LaHfGe3 (P63/mmc) | HSE06 hybrid DFT (remark: doubtful: it includes the strain energy of another functional's geometry) | formation enthalpy -0.75 eV per atom
Mn6WMo2Si3 (C2/m) | BEEF-vdW | formation enthalpy -0.24 eV per atom
Os6WCr (P-3m1) | MACE-MPA-0 (machine-learned potential) | formation enthalpy -0.03 eV per atom
BiSn3Cu4 (Pmm2) | DFT-LDA (remark: doubtful: it includes the strain energy of another functional's geometry) | formation enthalpy 0.00 eV per atom
Rh8WV3 (C2/m) | r²SCAN+SOC (remark: doubtful: it includes the strain energy of another functional's geometry) | formation enthalpy -0.28 eV per atom
Ni8Pt4Fe3Mn (Pmm2) | r2SCAN meta-GGA | formation enthalpy -0.25 eV per atom
RhTa4Zr4 (I4/mmm) | HSE06 hybrid DFT | formation enthalpy 0.05 eV per atom
Nb2CN (Cmc21) | DFT-LDA (remark: doubtful: it includes the strain energy of another functional's geometry) | formation enthalpy -0.92 eV per atom
Cr3PtAu4 (Cmmm) | HSE06 hybrid DFT (remark: not the ground state) | formation enthalpy -0.11 eV per atom
Ti5Cu3 (Im-3m) | mBEEF | formation enthalpy 0.00 eV per atom
In4PN3 (P63mc) | r2SCAN meta-GGA | formation enthalpy -0.10 eV per atom
LaYBi2 (R-3m) | TM (remark: doubtful: it includes the strain energy of another functional's geometry) | formation enthalpy -1.01 eV per atom
Ga3InTeSe3 (Cm) | r²SCAN+D4 | formation enthalpy -0.57 eV per atom
ZnAgTe2 (I-42d) | vdW-DF2 (remark: doubtful: it includes the strain energy of another functional's geometry) | formation enthalpy -0.16 eV per atom
Zn2SiSe4 (I-42d) | optPBE-vdW (remark: doubtful: it includes the strain energy of another functional's geometry) | formation enthalpy -0.46 eV per atom
MgCd2ZnTe3S (Cm) | HSE06 hybrid DFT | formation enthalpy -0.74 eV per atom
V3Ru4Zn (R-3m) | r²SCAN+SOC (remark: doubtful: it includes the strain energy of another functional's geometry) | formation enthalpy -0.38 eV per atom
HfSiO4 (I41/amd) | GGA-PBEsol | formation enthalpy -3.31 eV per atom; vs measured: formation enthalpy = -2050.6 kJ/mol (hafnon (zircon structure), 298 K, drop solution calorimetry)
Cd2SnGePSb3 (P1) | r²SCAN+D3(BJ) (remark: doubtful: it includes the strain energy of another functional's geometry) | formation enthalpy -0.03 eV per atom
VTiO4 (Pca21) | mBEEF (remark: doubtful: it includes the strain energy of another functional's geometry) | formation enthalpy -2.95 eV per atom
Ag4Te3SeS2 (Cm) | GGA-PBEsol | formation enthalpy 0.02 eV per atom
Sn4ZrHfBa2O14 (C2) | GGA-PBEsol | formation enthalpy -2.35 eV per atom
SiGeS4 (I41/a) | rev-vdW-DF2 | formation enthalpy -0.55 eV per atom
Al3IrMg2 (P63/mmc) | r²SCAN+D3(BJ)-ATM | formation enthalpy -0.48 eV per atom
Sc4P3Se (Pm-3m) | r2SCAN meta-GGA | formation enthalpy -1.79 eV per atom
Ag4Pd3NiMg (Imm2) | SevenNet-l3i5 (machine-learned potential) | formation enthalpy -0.08 eV per atom
RuS (P4/nmm) | r²SCAN+rVV10+SOC | formation enthalpy -0.46 eV per atom
Zn3Cu2Nb (P4/mmm) | GAM (remark: doubtful: it includes the strain energy of another functional's geometry) | formation enthalpy -0.06 eV per atom
Cu2Ni12PtAl (I4/mmm) | HSE06 hybrid DFT (remark: doubtful: it includes the strain energy of another functional's geometry) | formation enthalpy -0.18 eV per atom
ullmannite-type IrSbSe (P213) | BLYP (remark: doubtful: it includes the strain energy of another functional's geometry) | formation enthalpy -0.22 eV per atom
B20 NiSi | GGA-PBEsol | formation enthalpy -0.51 eV per atom; vs measured: NiSi (Pnma): formation enthalpy = -89.6 kJ/mol, or -0.464 eV/atom (298 K)
Sn4MnTe5 (I4) | GGA-PBEsol (remark: not the ground state) | formation enthalpy -0.20 eV per atom